Formula; Symmetry; Theory; Rigidity modulus [GPa]; Young's modulus E [GPa]
Ti3Sc2Cs2O10; C2/c; r²SCAN+U+rVV10; 47; 118